RbLi2Au3 in P-3m1 / GGA-PBEsol (remark: doubtful: it includes the strain energy of another functional's geometry) / ΔH_mix relative to RbAu (Pm-3m) and LiAu (Pm-3m) 74.45 meV atom⁻¹